We ran harmonic transition-state theory on rev-vdW-DF2 on the reaction Sc(MeCp)* → Sc(cyclo[C(CH2)CHCHCHCH])* + H* on Sc/Si-terminated ScSi(010) (axes c < a < b) (remark: this method missed its lab check on barriers; the barrier may be too low, as DFT didn't follow the whole path) and found that its log₁₀ of the forward rate constant k_f (s⁻¹) at 200 °C is 8.8, its log₁₀ of the forward rate constant k_f (s⁻¹) at 300 °C is 9.4, its log₁₀ of the forward rate constant k_f (s⁻¹) at 400 °C is 9.9 and its log₁₀(k_−1/s⁻¹), reverse step, per site with θ = 1 for each reacting adsorbate, T = 300 °C is 6.0.